DFT results

When a Rh substitutional on Si (Rh_Si) in orthorhombic NiSi (nickel monosilicide) (space group Pnma) (chemical-potential range limited by precipitation of the pure elements or by vacancies forming spontaneously, without other compounds as competing phases) is calculated with RPBE on r²SCAN geometries (remark: not checked against measurements; may not be converged with the cell's size), the solution energy (Ni-rich, Rh from bulk Rh) is 0.54 eV and the solution energy (Si-rich, Rh from bulk Rh) is 1.46 eV.